DFT results

When rhombohedral Ti<sub>3</sub>Si<sub>4</sub>C<sub>7</sub> in R3m, #160 is calculated with DFT (r2SCAN), the directionally averaged hole effective mass (harmonic mean) is 0.746 m_e.